Computed values

[harmonic transition-state theory on RPBE//rev-vdW-DF2] elementary step Ti(NH₃)I₃* → TiI₃* + NH₃* on TiN(100) with mixed N/Ti termination (remark: the saddle has no imaginary mode on a rigid slab; a lower minimum than the products' lies just after the saddle): log10 of the backward rate constant in s⁻¹ (300 °C, per site at unit coverages) = 9.1